Simulation summary

thallium aluminum oxide TlAlO2 in R32, Mg on the Al site by r²SCAN, against HSE06's band edges -> defect's donor level, below the conduction-band bottom 3.41 eV, defect's acceptor level, above the valence-band top 0.56 eV, defect's deepest level, from the nearer band edge 0.56 eV